First-principles data

## SrAuAs (space group P-6m2, #187), (0001)-plane biaxial strain: +0.8%
r²SCAN results
ε_zz (z normal to the (0001) plane): -0.457 %

## AuGaS2 (space group P42/m, #84)
PET-OMat-S (machine-learned potential) results
volume: 32.3 Å3/atom

## α-N (space group Pa-3), at 1 GPa
DFT-LDA results
electron effective mass: 1.19 mₑ

## Mg3Hg3Se4Te2 (space group P3m1, #156)
r²SCAN results
volume: 30.1 Å3/atom

## CaIn2Sb (space group P4/mmm, #123), at p = 3 GPa
DFT-LDA results
density of states within about 0.2 eV of the Fermi energy: 0.434 states/eV per atom

## SiHBr3 (space group P63, #173)
r2SCAN+D3(BJ) results
calculated electronic band gap: 5.17 eV

## dicobalt boride (space group I4/mcm, #140), +1% strain applied along the [110] axis
PBEsol+SOC results
net magnetization: 0.59 μB/atom
observed: unstrained Co2B (I4/mcm): saturation moment per atom = 0.507 μB (printed per 3d atom)

## FeSCl (space group C2/m)
rev-vdW-DF2 results
formation energy: -0.67 eV per atom

## ScCu3O6 (space group Cmmm), -1% uniaxial strain along [010]
GGA-PBEsol results
volume: 10.1 Å3/atom

## CaNi3Si2 (space group P6/mmm, #191), (10-10)-plane biaxial strain: -2%
r²SCAN results
volume: 13.5 Å3/atom

## Na2ZnSiTe4 (space group I-4, #82)
TASK results
hole effective mass (harmonic mean over directions): 0.552 mₑ

## MgBeCd4S6 (space group Cm, #8)
HSE results
average of the 4 shortest interatomic distances from the Cd site: 2.552 angstrom